platinum monoboride (P-3m1) by r2SCAN meta-GGA -> density of electronic states g(E) within roughly 0.2 eV on either side of the Fermi level 0.088 states/eV per atom
NbNi(110) surface (P4/mmm), slab thickness = 9.6 Å by r2SCAN meta-GGA -> density of electronic states g(E) within roughly 0.2 eV on either side of the Fermi level 0.987 states/eV per atom
Fe4Ge, (110) film, about 9 Å thick, with Mo for the outermost Fe by r2SCAN meta-GGA (remark: doubtful) -> density of electronic states g(E) within roughly 0.2 eV on either side of the Fermi level 0.668 states/eV per atom, spin polarization near E_F 7.16 %, maximum local spin moment 2.743 μB
Ti3RuZn2, (101) film, about 9 Å thick ({310} on the underlying cubic axes) by WC -> density of electronic states g(E) within roughly 0.2 eV on either side of the Fermi level 0.868 states/eV per atom
Mg3Y3IrZn2(10-10) surface (P-62m), slab thickness = 12.3 Å by r²SCAN+SOC -> density of electronic states g(E) within roughly 0.2 eV on either side of the Fermi level 0.957 states/eV per atom
Sr2Ag2In, film, in (101) orientation,, around 9 Å in thickness, indices relative to the ordered structure's axes, outermost Sr exchanged for Ca by HSE06 hybrid DFT -> density of electronic states g(E) within roughly 0.2 eV on either side of the Fermi level 0.524 states/eV per atom
V3GaC(110) surface (Cmcm), slab thickness = 8.5 Å by r2SCAN meta-GGA -> density of electronic states g(E) within roughly 0.2 eV on either side of the Fermi level 0.731 states/eV per atom
lanthanum metal, film, in (0001) orientation,, ≈15 Å thick, La → Ce substitution at the outermost La sites by GGA-PBEsol (remark: doubtful) -> density of electronic states g(E) within roughly 0.2 eV on either side of the Fermi level 3.873 states/eV per atom
Sr3YZn4(110) surface (P4/mmm), slab thickness = 10.6 Å by HISS -> density of electronic states g(E) within roughly 0.2 eV on either side of the Fermi level 0.674 states/eV per atom
SnAsSe3 (R3m), two-dimensional structure, 2-layer slab by r2SCAN meta-GGA -> density of electronic states g(E) within roughly 0.2 eV on either side of the Fermi level 0.489 states/eV per atom
Ag2CuSnTe4 (I-42m) by DFT-LDA -> density of electronic states g(E) within roughly 0.2 eV on either side of the Fermi level 0.454 states/eV per atom
Nb4Au (C2/m), (100) surface, 13.4 Å film by r2SCAN meta-GGA -> density of electronic states g(E) within roughly 0.2 eV on either side of the Fermi level 1.107 states/eV per atom
Nb4Mo3Ru2(0001) surface (P-3m1), slab thickness = 8.2 Å by MS-PBEl -> density of electronic states g(E) within roughly 0.2 eV on either side of the Fermi level 0.989 states/eV per atom
Hf5SnSb2(101) surface (I4/mcm), slab thickness = 12.5 Å by vdW-DF-C09 -> density of electronic states g(E) within roughly 0.2 eV on either side of the Fermi level 0.825 states/eV per atom
Ta2NbRu(110) surface (Fm-3m), slab thickness = 6.8 Å by r2SCAN meta-GGA -> density of electronic states g(E) within roughly 0.2 eV on either side of the Fermi level 0.994 states/eV per atom
Ba2SrAg(11-20) surface (R3m), slab thickness = 6.8 Å by r2SCAN meta-GGA -> density of electronic states g(E) within roughly 0.2 eV on either side of the Fermi level 1.361 states/eV per atom
Ti2Al(001) surface (Pnma), slab thickness = 12.6 Å by r²SCAN+D3(BJ) -> density of electronic states g(E) within roughly 0.2 eV on either side of the Fermi level 0.839 states/eV per atom
NiGeP3(010) surface (Cc), slab thickness = 10.6 Å by HSE06 hybrid DFT -> density of electronic states g(E) within roughly 0.2 eV on either side of the Fermi level 0.164 states/eV per atom
Fe3Al2(010) surface (Fdd2), slab thickness = 12.3 Å by HSE06 hybrid DFT (remark: doubtful: the cells may differ in a second way, such as a distortion that only some of them made, so their differences needn't come from the stated change) -> density of electronic states g(E) within roughly 0.2 eV on either side of the Fermi level 0.277 states/eV per atom, spin polarization near E_F -20.51 %, maximum local spin moment 2.916 μB
Sc3CoGa3Sn2(10-10) surface (P-62m), slab thickness = 12.0 Å by GGA-PBEsol -> density of electronic states g(E) within roughly 0.2 eV on either side of the Fermi level 0.547 states/eV per atom
BaScAs (P4/nmm) by BEEF-vdW -> density of electronic states g(E) within roughly 0.2 eV on either side of the Fermi level 1.055 states/eV per atom
HfNb2Ga2(100) surface (P4/mbm), slab thickness = 7.0 Å by HISS -> density of electronic states g(E) within roughly 0.2 eV on either side of the Fermi level 0.809 states/eV per atom
MgLaNi2As2 (P-3m1), (10-10) surface, 10.7 Å film by GGA-PBEsol -> density of electronic states g(E) within roughly 0.2 eV on either side of the Fermi level 0.565 states/eV per atom
Sc3MnC3(001) surface (Cmcm), slab thickness = 9.3 Å by r2SCAN meta-GGA -> density of electronic states g(E) within roughly 0.2 eV on either side of the Fermi level 0.511 states/eV per atom